[rev-vdW-DF2] Ir(100) with adsorbed CHCHCCHCO: shortest C–Ir bond length between adsorbate and surface = 2.03 Å, C–H bond distance in the adsorbate = 1.10 Å, max. C-C bond length (adsorbate) = 1.50 Å, C–O bond distance in the adsorbate = 1.22 Å